First-principles data

We ran HSE06 hybrid DFT on Sn₂MgO₃ in C2/m and found that its median of the optical transition energies is 5.689 eV.
We ran r2SCAN meta-GGA on a cobalt-on-tin substitution in stannite SnHgCu₂Te₄ (1/4 substitution) and found that its unit cell dimension a is 6.197 Å, its c lattice constant is 12.27 Å, its average distance from the dopant site to its 4 nearest neighbors is 2.549 Å and its lattice volume change on a per-atom basis is -2.731 %.
We ran HSE06 hybrid DFT on Cu₂MgP₂O₈ in C2 and found that its computed electronic gap between occupied and empty levels is 3.599 eV and its largest single-site spin moment (m_max) is 0.805 μ_B.
We ran GGA-PBEsol on TlRuTeO₆ in P312 and found that its polycrystalline transverse sound velocity is 2.100 km s⁻¹ and its Debye temperature from elastic constants is 289.7 K.
When the Zn₃Au₄Y(101̄0) surface in R3̄m (3.8-Å-thick slab) is calculated with N12 (remark: doubtful: it includes the strain energy of another functional's geometry), the surface energy is 1.07 J m-2.
When the (11-20) surface of AlBAs2 in R3m (3.7 Å film) is calculated with HSE06 hybrid DFT, the CBM depth below vacuum is 4.16 eV.
When CoCuCl₃Br in P1 is calculated with HSE12, the total magnetic moment per atom is 0.67 Bohr magnetons per atom.
We ran GGA-PBEsol on MgCdZn2S4 in Cm and found that its atomic volume is 21.4 Å^3/atom.
We ran HSE06 hybrid DFT on a cadmium-on-zinc substitution (5-fold site) in Zn₂Rh₂Sr in Fmmm (1/12 substitution) and found that its substitutional energy is 0.79 eV.
When GaIn₆P₇ in Imm2 is calculated with r2SCAN+SOC, the computed maximum gap around the Fermi energy is 1.090 eV and the computed electronic gap between occupied and empty levels is 1.090 eV.
When W₂Ba₃O₉ in R3̄c is calculated with GGA-PBEsol, the computed band-gap energy is 3.45 eV.
We ran HSE12 on the (110) surface of MgHgSe2 in I-42d (8.5 Å film) and found that its CBM depth below vacuum is 3.93 eV.